1. clean Ru(0001), (1-ethyl-1,4-cyclohexadiene)(ethylbenzene)ruthenium adsorbed on a full inhibitor layer of 3-hexyne (bound by hexyne → C6H9* + ½ H2; 3.2 per nm²), 1.57 nm² surface unit cell, gas-phase pressure of 10 Pa: transition-state theory on r2SCAN+rVV10 (remark: not checked against measurements; with estimated vibrations) log10 of the equilibrium fractional coverage by the intact molecule at 250 °C, ignoring reactions -8.4